Simulation summary

r2SCAN meta-GGA predicts that v_O^{0} (5-fold site) in Ca6GeO8 (Fm-3m) (supercell of 30 atoms) has a displacement d_max of the most displaced host atom of 0.661 Å. r2SCAN meta-GGA gives H_i^{0} in Ba2CuGa3Ge4 (P-4m2) (supercell of 30 atoms) a displacement d_max of the most displaced host atom of 0.412 Å. r2SCAN meta-GGA predicts that Te_i^{0} in Cd3Hg3S5Te (P3m1) (supercell of 36 atoms) has a displacement d_max of the most displaced host atom of 1.375 Å. r2SCAN meta-GGA gives v_Ge^{0} (next to 2 Ge) in La3PdGe3 (Imm2) (supercell of 35 atoms) a displacement d_max of the most displaced host atom of 0.165 Å. r2SCAN meta-GGA predicts that S_i^{0} in Cd3Hg3S5Se (P1) (supercell of 36 atoms) has a displacement d_max of the most displaced host atom of 0.946 Å. r2SCAN meta-GGA gives Al_i^{0} in LiAgAl2S4 (I-4) (supercell of 32 atoms) a displacement d_max of the most displaced host atom of 2.044 Å. r2SCAN meta-GGA gives N_i^{0} in TaMo4N5 (Amm2) (supercell of 50 atoms) a displacement d_max of the most displaced host atom of 0.756 Å. r2SCAN+rVV10 predicts that F_i^{0} in TaW4S9Te (R3m) (supercell of 45 atoms) (remark: doubtful: the cells may differ in a second way, such as a distortion that only some of them made, so their differences needn't come from the stated change) has a displacement d_max of the most displaced host atom of 1.807 Å. r2SCAN meta-GGA gives He_i^{0} in NiAu4Ag (P4/mmm) (supercell of 24 atoms) a displacement d_max of the most displaced host atom of 0.467 Å. r2SCAN meta-GGA gives C_i^{0} in CsRbPtC2 (P3m1) (supercell of 30 atoms) a displacement d_max of the most displaced host atom of 1.199 Å. r2SCAN meta-GGA gives a neutral Mn vacancy (site 2 of 2) in Mn3O4 (I41/a) (28-atom cell) a displacement d_max of the most displaced host atom of 0.514 Å. r2SCAN meta-GGA gives v_O^{0} (6-fold site) in Ba2PbRuO6 (I4/m) (supercell of 30 atoms) a displacement d_max of the most displaced host atom of 0.427 Å. HSE06 hybrid DFT predicts that Cl_i^{0} in Na2PbMnCl6 (R3) (supercell of 30 atoms) has a displacement d_max of the most displaced host atom of 1.298 Å. r2SCAN meta-GGA gives Xe_i^{0} in Li2Cu2TeO6 (C2/m) (supercell of 33 atoms) a displacement d_max of the most displaced host atom of 0.360 Å. r2SCAN meta-GGA gives H_i^{0} in ZrCuGaGe (P4/nmm) (supercell of 32 atoms) a displacement d_max of the most displaced host atom of 0.135 Å. r2SCAN meta-GGA predicts that H_i^{0} in Pb3Zn2S5 (C2/m) (supercell of 30 atoms) has a displacement d_max of the most displaced host atom of 0.389 Å. r2SCAN meta-GGA gives Y_In^{0} in YSc2Pd4In (R-3m) (supercell of 32 atoms) a displacement d_max of the most displaced host atom of 0.080 Å. r2SCAN meta-GGA gives a neutral C interstitial in Zr3Ta4C7 (P1) (42-atom cell) a displacement d_max of the most displaced host atom of 0.450 Å. r2SCAN meta-GGA predicts that Li_i^{0} in ordered Sc0.5In0.5N (C2/c) (supercell of 32 atoms) has a displacement d_max of the most displaced host atom of 0.303 Å. r2SCAN meta-GGA gives v_Co^{0} (site 4 of 4) in Fe3Co4Pt2Ni (P4mm) (supercell of 40 atoms) a displacement d_max of the most displaced host atom of 0.098 Å. r2SCAN meta-GGA gives v_N^{0} in SrTaNO2 (I4cm) (supercell of 40 atoms) a displacement d_max of the most displaced host atom of 0.402 Å. r2SCAN meta-GGA gives N_i^{0} in Ba3LaO4 (C2/m) (supercell of 32 atoms) a displacement d_max of the most displaced host atom of 2.240 Å. r2SCAN meta-GGA gives O_i^{0} in Sc2MnPd9 (P4/mmm) (supercell of 24 atoms) a displacement d_max of the most displaced host atom of 0.134 Å. DFT (PBEsol) gives N_i^{0} in BaMg4In8 (C2/m) (supercell of 26 atoms) a displacement d_max of the most displaced host atom of 0.506 Å.